Within LDA, tetragonal Zn4SSePo2 (space group I-42m, no. 121) is found to have a ΔEf of -0.26 eV atom⁻¹. monoclinic CoTi2S4 (space group C2/m, no. 12) was studied in r2SCAN+rVV10, where its ΔEf equals -1.39 eV atom⁻¹. Within HSE06, tetragonal Cd4HgO5 (space group I4/m, no. 87) (remark: doubtful: it includes the strain energy of another functional's geometry) is found to have a ΔEf of -0.86 eV atom⁻¹. triclinic Sn4Ge4Se7S5 (space group P1, no. 1) was studied in LDA (remark: doubtful: it includes the strain energy of another functional's geometry), where its ΔEf equals -0.38 eV atom⁻¹. Li3CeBi2 (space group P-3m1) was studied in SCAN+rVV10 (remark: doubtful: it includes the strain energy of another functional's geometry), where its ΔEf equals -0.79 eV atom⁻¹. Within MACE-MPA-0 (machine-learned potential), rhombohedral YLuO3 (space group R-3, no. 148) is found to have a ΔEf of -3.75 eV atom⁻¹. tetragonal Cs2PdHgCl6 (space group I4/mmm, no. 139) was studied in HSE06, where its ΔEf equals -1.33 eV atom⁻¹. monoclinic In3Ga3SeTe5 (space group Cm, no. 8) was studied in rVV10, where its ΔEf equals -0.33 eV atom⁻¹. rhombohedral MgAg3Ga3 (space group R-3m, no. 166) was studied in PBEsol, where its ΔEf equals -0.04 eV atom⁻¹. Heusler TiPd2Sn was studied in TM (remark: doubtful: it includes the strain energy of another functional's geometry), where its ΔEf equals -0.68 eV atom⁻¹. Within r2SCAN+rVV10, rhombohedral CuAg2Sn3Sb3 (space group R3, no. 146) is found to have a ΔEf of 0.14 eV atom⁻¹. Within PBEsol, GdPd2Si3 (space group P6/mmm) is found to have a ΔEf of -0.70 eV atom⁻¹. Within PET-OMAD-S+D3(BJ) (machine-learned potential), GaAl3As2Sb2 (space group Pm) is found to have a ΔEf of -0.18 eV atom⁻¹. Ni3Pd3C2 (space group C2) was studied in PET-OMat-S (machine-learned potential), where its ΔEf equals 0.13 eV atom⁻¹. Within r²SCAN, orthorhombic GeSiCSn (space group Pmm2, no. 25) is found to have a ΔEf of 0.47 eV atom⁻¹. Within r²SCAN, monoclinic Mg2SeS5 (space group C2/c, no. 15) is found to have a ΔEf of -0.57 eV atom⁻¹. tetragonal Tl2MnCl2Br4 (space group I4/mmm, no. 139) was studied in r2SCAN+rVV10 (remark: doubtful: it includes the strain energy of another functional's geometry), where its ΔEf equals -1.16 eV atom⁻¹. Within MACE-MPA-0 (machine-learned potential), MnCu4S5 (space group I-4) is found to have a ΔEf of -0.33 eV atom⁻¹. tetragonal Ta5Nb4Pt (space group P4/mmm, no. 123) was studied in PET-OMat-S (machine-learned potential), where its ΔEf equals -0.13 eV atom⁻¹. CsSbF4 (space group C2) was studied in r²SCAN, where its ΔEf equals -2.72 eV atom⁻¹. monoclinic K3ScF6 (space group C2/m, no. 12) was studied in LDA (remark: doubtful: it includes the strain energy of another functional's geometry), where its ΔEf equals -3.65 eV atom⁻¹. orthorhombic Ba5Se4Te (space group Immm, no. 71) was studied in PET-OMAD-S (machine-learned potential), where its ΔEf equals -1.96 eV atom⁻¹. hexagonal SrPt2Si (space group P6222, no. 180) was studied in r2SCAN+SOC (remark: doubtful: it includes the strain energy of another functional's geometry), where its ΔEf equals -1.03 eV atom⁻¹. FeAl6Ge2 (space group P-62m) was studied in PET-OMat-S (machine-learned potential), where its ΔEf equals -0.10 eV atom⁻¹. Within LDA, rhombohedral YNi2CuGa4 (space group R-3m, no. 166) (remark: doubtful: it includes the strain energy of another functional's geometry) is found to have a ΔEf of -0.43 eV atom⁻¹. Within r2SCAN+SOC, orthorhombic AuCu5 (space group Cmmm, no. 65) is found to have a ΔEf of -0.03 eV atom⁻¹. Within PET-OMat-S (machine-learned potential), LiGeBiTe3 (space group P3m1) is found to have a ΔEf of -0.37 eV atom⁻¹. orthorhombic Sr3Al2Ge2 (space group Immm, no. 71) was studied in PBEsol, where its ΔEf equals -0.53 eV atom⁻¹. trigonal K2AlF6 (space group P-3m1, no. 164) was studied in PET-MAD-S 1.6 (machine-learned potential), where its ΔEf equals -3.11 eV atom⁻¹. hexagonal Y2ScGa6 (space group P6/mmm, no. 191) was studied in MACE-MPA-0 (machine-learned potential), where its ΔEf equals -0.61 eV atom⁻¹. Within PBEsol, monoclinic AgBS2 (space group P21, no. 4) is found to have a ΔEf of -0.23 eV atom⁻¹. tetragonal TaTiWMo5 (space group P42/mmc, no. 131) was studied in optB88-vdW (remark: doubtful: it includes the strain energy of another functional's geometry), where its ΔEf equals -0.13 eV atom⁻¹.